First-principles data

According to r2SCAN+U, orthorhombic Mn₂OF₃ (space group Imma) has a band gap pressure coefficient of -14.3 meV/GPa, a calculated dE_g/d ln V of 1.79 eV, a calculated derivative of the smallest direct gap with respect to ln V of 2.00 eV, a d ln M/d ln V of 0.07 and an incompressibility K of 125 GPa.